* amorphous indium gallium zinc oxide with an atomic ratio of In:Ga:Zn = 1:3:2, O atom (of those within 4 Å) whose 1s level changes most at an O vacancy (charge +2): r2SCAN with half a core hole (remark: such values missed their lab check; a learned potential made the glass; some sites include a lasting rearrangement of the glass) change in centroid energy of an atom's O K-edge absorption on introducing the defect, averaged over the 5 sites with a first coordination shell of 1 In and 2 Ga -0.08 eV, centroid shift of the O K-edge X-ray absorption, same atom with versus without the defect, mean over 6 sites bonded to 1 In, 2 Ga and 1 Zn -0.24 eV, centroid shift of the O K-edge X-ray absorption, same atom with versus without the defect, mean over 3 sites bonded to 1 In, 1 Ga and 1 Zn -0.14 eV, centroid shift of the O K-edge X-ray absorption, same atom with versus without the defect, mean over 3 sites bonded to 1 In, 1 Ga and 2 Zn -0.10 eV